Calculated properties

crystal & system & theory & remark & reactive adsorption energy E$_{ads}$ vs. gas-phase adsorbate (more negative = stronger binding) [eV] \\
\hline
SiCl$_4$ on non-crystalline HfO$_2$ with 6.7 F per nm² & coverage 0.84 per nm², reacted: split into SiCl3 (on O) and Cl (on Hf), 1 Si-Cl bond opened & rev-vdW-DF2//r2SCAN+rVV10 & not checked against measurements; one small patch, and a learned potential made the glass; the surface is metastable, as it has a lower form; other products may be lower & -0.99 \\
GaEt3 adsorbed on bare RuAl(110) & coverage 1.00 per nm², reacted: split into GaC2H5 (on Al and Ru) and 2 × C2H5 (on Ru), 2 Ga-C bonds opened & r2SCAN+rVV10 & this method missed its lab check; other products may be lower & -3.86 \\